{"formula": "GaIn3N3As", "sg": "Pm", "xc": "r2SCAN+rVV10", "theoretical band gap [eV]": 0.00}
{"formula": "Zr2TiS6", "sg": "#12", "case": "atomically thin sheet, 2 layers", "xc": "r2SCAN+D3(BJ)", "electron affinity [eV]": 5.65}